Crystal & Space group & Functional & Mixing enthalpy with respect to Cm In2Al2P3Sb and Cm In2Al2As3Sb [meV per atom] \\
\hline
ordered In0.5Al0.5As0.5P0.25Sb0.25 & Cm & PBEsol & 1.617 \\